Simulation summary

Task: estimate the HSE06 hybrid DFT result for KTlCdCl6 (P312, No. 149).
Answer: computed least direct gap 3.69 eV, computed band gap with spin-orbit coupling 3.61 eV and computed least direct gap with spin-orbit coupling 3.67 eV

Task: estimate the r2SCAN meta-GGA result for LiCd4Ge5O14(OH) (P-1).
Answer: volume 12.7 Å³ per atom

Q: What does r2SCAN meta-GGA give for Sr2MgPaS5 (Cmc21, No. 36)?
A: The nearest neighbours (Mg–S) is 2.39 Å, the nearest neighbours (Pa–S) is 2.71 Å and the nearest neighbours (Sr–S) is 2.96 Å.

Task: estimate the r2SCAN meta-GGA result for TiNb3Ga2N2 (P3m1).
Answer: plasma frequency 3.29 eV, rms Fermi velocity 4.02 ×10⁵ m/s, resistivity times mean free path 19.4 ×10⁻¹⁶ Ω m², lowest plasma frequency 1.38 eV, highest plasma frequency 3.90 eV and resistivity times mean free path along best axis 13.9 ×10⁻¹⁶ Ω m²

Q: What does r2SCAN meta-GGA give for Ba2LaRh4Sb3 (P-4m2, No. 115)?
A: The nearest neighbours (Rh–Sb) is 2.67 Å, the nearest neighbours (La–Rh) is 2.79 Å and the nearest neighbours (Ba–Rh) is 3.50 Å.

Task: estimate the r2SCAN meta-GGA result for La2Pd5Ga5 (Pmmm, No. 47).
Answer: electrons per atom (filled shells, Ga 4s) 1.1, band centre from the Fermi level (filled shells, Ga 4s) -6.75 eV, electrons per atom (filled shells, Ga 4p) 2.2 and band centre from the Fermi level (filled shells, Ga 4p) -3.19 eV

Task: estimate the r2SCAN meta-GGA result for AuGeSi (Amm2, No. 38).
Answer: width of hyperbolic range 0.44 eV and mean interband ε2 from 800 to 2500 nm 4.4

Task: estimate the r2SCAN+U+rVV10 result for Fe2SbI8 (Cm).
Answer: largest spin moment within a sphere 3.80 μB